At the r2SCAN level, hexagonal BeMgO2 (P6_3mc) shows a computed least direct gap of 5.29 eV.
At the PBEsol level, tetragonal AuOsScTi (P4/nmm) shows a formation energy of -0.6 eV per atom.